First-principles data

Task: estimate the hybrid DFT (HSE06) result for the (100) surface of GaAl2PSb2 in Imm2 (8.4 Å film).
Answer: conduction band minimum below the vacuum level 3.94 eV

Task: estimate the hybrid DFT (HSE06) result for the (0 1 0) surface plane of Ag<sub>2</sub>CdGeSe<sub>3</sub>Te in Cm (thickness t = 16.8 Å).
Answer: conduction band minimum below the vacuum level 4.64 eV

Task: estimate the DFT (r2SCAN) result for the (1 0 0) surface plane of germanium in P4<sub>2</sub>/mnm (11.2 Å film with H-terminated surfaces).
Answer: conduction band minimum below the vacuum level 3.40 eV

Q: What does hybrid DFT (HSE06) give for the (0 1 0) surface plane of CaCuLaTe<sub>3</sub> in P2<sub>1</sub>/m (thickness t = 8.6 Å)?
A: The conduction band minimum below the vacuum level is 3.13 eV.

Q: What does vdW-DF-C09 give for the (010) surface of HPbOI in Pnma (6.3 Å film)?
A: The conduction band minimum below the vacuum level is 2.58 eV.

Q: What does hybrid DFT (HSE06) give for the (11-20) surface plane of AgAs<sub>2</sub>AuCa<sub>2</sub> in P-6m2 (thickness t = 8.8 Å)?
A: The conduction band minimum below the vacuum level is 3.32 eV.

Q: What does DFT-LDA give for a freestanding sheet of InS<sub>6</sub>Sb<sub>3</sub> in P2<sub>1</sub>/m (thickness of 2 layers) (remark: doubtful: the cells may differ in a second way, such as a distortion that only some of them made, so their differences needn't come from the stated change)?
A: The conduction band minimum below the vacuum level is 4.75 eV.

Q: What does r2SCAN+rVV10 give for a freestanding sheet of Br<sub>4</sub>MgPb in P2/m (1-layer-thick film)?
A: The conduction band minimum below the vacuum level is 3.44 eV.

Task: estimate the DFT-LDA result for the (101) surface of InGaTe2 in I4/mcm (7.8 Å film).
Answer: conduction band minimum below the vacuum level 4.16 eV

Q: What does DFT (PBEsol) give for a freestanding sheet of GeS<sub>2</sub>Se<sub>4</sub>Sn<sub>2</sub>?
A: The conduction band minimum below the vacuum level is 5.45 eV.

Q: What does hybrid DFT (HSE06) give for the (1 0 0) surface plane of ClEuO<sub>3</sub>Ti in C2/m (thickness t = 9.3 Å) (remark: doubtful)?
A: The conduction band minimum below the vacuum level is 4.17 eV.

Task: estimate the DFT (r2SCAN) result for the (1 0 0) surface plane of GeO<sub>4</sub>Ti in I-4m2 (thickness t = 3.7 Å).
Answer: conduction band minimum below the vacuum level 4.38 eV

Q: What does r2SCAN+rVV10 give for a sheet of HfZrPtSe6 in Cm (2 layers)?
A: The conduction band minimum below the vacuum level is 4.76 eV.

Q: What does rVV10 give for a freestanding sheet of MoS<sub>3</sub>SeW in Cm (thickness of 3 layers) (remark: doubtful)?
A: The conduction band minimum below the vacuum level is 5.35 eV.

Q: What does DFT (r2SCAN) give for the (0 1 0) surface plane of CoS<sub>4</sub>Zr<sub>2</sub> in Cm (thickness t = 7.2 Å)?
A: The conduction band minimum below the vacuum level is 4.23 eV.

Task: estimate the hybrid DFT (HSE06) result for the (1 0 0) surface plane of CsF<sub>5</sub>Pb<sub>2</sub> in I4/mmm (thickness t = 11.8 Å) (remark: doubtful: the cell's symmetry or starting geometry may have kept it from a lower structure).
Answer: conduction band minimum below the vacuum level 1.06 eV

Task: estimate the DFT (PBEsol) result for a (110) slab of F<sub>4</sub>O<sub>2</sub>Rb<sub>2</sub>Te (~10 Å thick ({10-10} of the parent hexagonal lattice), outermost Rb replaced by K).
Answer: conduction band minimum below the vacuum level 3.03 eV

Q: What does SCAN+rVV10 give for the (100) surface of Ga5PAs4 in I-4m2 (7.9 Å film)?
A: The conduction band minimum below the vacuum level is 4.00 eV.

Q: What does HISS give for the (100) surface of BaZnO2 in Pna21 (12.6 Å film)?
A: The conduction band minimum below the vacuum level is 0.61 eV.

Task: estimate the hybrid DFT (HSE06) result for the (1 0 0) surface plane of ClHgTl in P4/nmm (thickness t = 6.5 Å).
Answer: conduction band minimum below the vacuum level 3.23 eV

Q: What does DFT (PBEsol) give for the (0 0 1) surface plane of Ga<sub>4</sub>O<sub>8</sub>Si in C2/m (thickness t = 15.1 Å)?
A: The conduction band minimum below the vacuum level is 5.52 eV.

Task: estimate the HISS result for a (100) slab of Al<sub>3</sub>O<sub>6</sub>Y (ca. 10 Å thick, in the ordered crystal's own setting, outermost Al sites occupied by Lu).
Answer: conduction band minimum below the vacuum level 0.96 eV

Task: estimate the DFT (PBEsol) result for the (11-20) surface plane of GdKS<sub>2</sub> in R-3m (thickness t = 4.0 Å).
Answer: conduction band minimum below the vacuum level 2.95 eV

Task: estimate the GAM result for the (1 0 1) surface plane of silver tetraiodomercurate(II) in I-42m (thickness t = 22.6 Å).
Answer: conduction band minimum below the vacuum level 4.27 eV